{"compound": "Zr3Hf2N4", "space_group": "C2/m, monoclinic", "method": "r²SCAN", "shear modulus [GPa]": 120, "E-modulus [GPa]": 306}
{"compound": "AlGaCaSe4", "space_group": "P4/nbm, tetragonal", "method": "r2SCAN+rVV10", "shear modulus [GPa]": 23, "E-modulus [GPa]": 58}
{"compound": "In7AlP8", "space_group": "F-43m", "method": "r2SCAN+rVV10", "shear modulus [GPa]": 35, "E-modulus [GPa]": 92}
{"compound": "ZrCaP2", "space_group": "R-3m, rhombohedral", "method": "r²SCAN", "shear modulus [GPa]": 59, "E-modulus [GPa]": 144}
{"compound": "Hf8C2N3", "space_group": "C2/m, monoclinic", "method": "r²SCAN", "shear modulus [GPa]": 112, "E-modulus [GPa]": 283}
{"compound": "LaCO", "space_group": "C2/m, monoclinic", "method": "r²SCAN", "shear modulus [GPa]": 27, "E-modulus [GPa]": 74}
{"compound": "Cu2HgSiS4", "space_group": "I-42m", "method": "r2SCAN+rVV10", "shear modulus [GPa]": 30, "E-modulus [GPa]": 80}
{"compound": "In2BiP", "space_group": "I-42d", "method": "r2SCAN+rVV10", "shear modulus [GPa]": 24, "E-modulus [GPa]": 62}
{"compound": "Ga4Cu3AgSe8", "space_group": "P1, triclinic", "method": "r2SCAN+rVV10", "shear modulus [GPa]": 28, "E-modulus [GPa]": 73}
{"compound": "SnAl2O5", "space_group": "Cmcm, orthorhombic", "method": "r²SCAN", "shear modulus [GPa]": 86, "E-modulus [GPa]": 224}
{"compound": "cubic double perovskite MoCrSr2O6", "method": "r²SCAN", "shear modulus [GPa]": 102, "E-modulus [GPa]": 259}
{"compound": "ordered Ge0.5Si0.5O2", "space_group": "P3121, trigonal", "method": "r²SCAN", "shear modulus [GPa]": 35, "E-modulus [GPa]": 83}